Computed values

In2Ti5N3 (space group R-3m)
functional: r²SCAN
heat of formation: -1.35 eV per atom